Crystal & Symmetry & Method & Calculated least direct gap [eV] \\
\hline
CsAgI₂ & C2/c & HSE06 & 3.56 \\